[PBE0] Al4GeSb2Se (I-42m, No. 121), in the unit cell of Ga4GeSb2Se: calculated lowest direct bandgap = 1.971 eV
[GW (G₀W₀@r²SCAN)] Ti2N2S (Cmc2_1, No. 36), uniaxial [001] strain of -1%: calculated lowest direct bandgap = 2.750 eV
[r²SCAN] C3H9Br2IS (C2/c, No. 15), 4 GPa: calculated lowest direct bandgap = 2.536 eV
[GW (G₀W₀@r²SCAN)] NaF5 (sodium fluoride) (I4_1/amd, No. 141), 5 GPa: calculated lowest direct bandgap = 2.185 eV, median energy of optical excitations = 2.523 eV
[DD-r²SCANH] C6H6N4O2 (P-1, No. 2), 6 GPa: calculated lowest direct bandgap = 5.167 eV
[DD-r²SCANH] AgCNSe (Pnnm, No. 58): calculated lowest direct bandgap = 3.928 eV, median energy of optical excitations = 8.346 eV
[GGA-PBEsol] Be4Zn2Se5Te (P3m1): calculated lowest direct bandgap = 1.885 eV
[HSE] ordered PbS0.25Te0.75 (R-3m, No. 166), (0001) in-plane biaxial strain of +3%: calculated lowest direct bandgap = 0.878 eV
[r²SCAN+D3(BJ)] titanium triselenide (Cmcm, No. 63), (010) in-plane biaxial strain of +2.4% (remark: doubtful: the gap is so narrow that the bands may be crossed or inverted): calculated lowest direct bandgap = 0.235 eV
[TPSS] La2SnI2 (lanthanum tin iodide) (R-3m, No. 166): calculated lowest direct bandgap = 0.347 eV
[HSE] yttrium trichloride (Pmmn, No. 59): calculated lowest direct bandgap = 5.341 eV
[rMGGAC] carbon bisulfide (P4_2/mnm, No. 136): calculated lowest direct bandgap = 3.447 eV
[DD-r²SCANH] MgZnSSe (Pm, No. 6): calculated lowest direct bandgap = 3.755 eV
[HSE] Li6AsBi (P-6m2, No. 187): calculated lowest direct bandgap = 1.636 eV, hole effective mass (harmonic mean over directions) = 0.309 m_e
[SCAN0] Cd4ZnSe5 (I-4), -3.6% biaxial strain in the (001) plane: calculated lowest direct bandgap = 2.374 eV
[DD-RSH-CAM] SrH4O2Br2 (C2/m): calculated lowest direct bandgap = 8.457 eV